Computed values

Formula & Symmetry & Method & Total magnetic moment per atom [μ_B/atom] \\
\hline
TlSbS2 & P21/m & HSE & 0.00 \\
PtSi2P2 & P21 & r2SCAN+rVV10 & 0.00 \\
TlSbSeS & F-43m & GGA-PBE & 0.00 \\
Li4SrBi2Te & P4/mmm & r2SCAN+rVV10 & 0.00 \\
NaGeBr3 & R3c & r2SCAN+rVV10 & 0.00 \\
ZnIr2Se4 & Fd-3m & r2SCAN+rVV10 & 0.00 \\
PbBiAlTe4 & P-3m1 & r2SCAN+rVV10 & 0.00 \\
Cu2GaAlSe2S2 & C2 & r²SCAN & 0.00 \\